gas-phase reaction PtO2 → PtO + O
functional: a collision-limit estimate on CCSD(T)//PBE0-D3(BJ) with Lindemann falloff
remark: not checked against measurements; a large T1 diagnostic; the program warned about an electronic state
log10 of an upper bound on the rate constant in s⁻¹ (300 °C, in 100 Pa of N2): -33.0

gas-phase reaction CH2CCHNH2 → CH2CCH + NH2
functional: a collision-limit estimate on ωB97M-V//PBE0-D3(BJ) with Lindemann falloff
remark: not checked against measurements
log10 of an upper bound on the rate constant in s⁻¹ (300 °C, in 100 Pa of N2): -11.8

the gas-phase reaction NiI2 → NiI + I
functional: a collision-limit estimate on CCSD(T)//PBE0-D3(BJ) with Lindemann falloff
remark: not checked against measurements; the program warned about an electronic state; spin-orbit coupling is treated only roughly
log10 of an upper bound on the rate constant in s⁻¹ (300 °C, in 100 Pa of N2): -11.0

the gas-phase reaction CH2CCHCHCHCCH → CHCCHCHCHCCH + H
functional: a collision-limit estimate on ωB97M(2)//PBE0-D3(BJ) with Lindemann falloff
remark: not checked against measurements
log10 of an upper bound on the rate constant in s⁻¹ (300 °C, in 100 Pa of N2): -14.4

gas-phase reaction Al(N(CH3)2)2(Me-amd) → Al(N(CH3)2)2 + Me-amd, Me-amd: N,N'-dimethylacetamidinate
functional: a collision-limit estimate on CCSD(T)//PBE0-D3(BJ) with Lindemann falloff
remark: not checked against measurements; the program warned about an electronic state
log10 of an upper bound on the rate constant in s⁻¹ (300 °C, in 100 Pa of N2): -24.0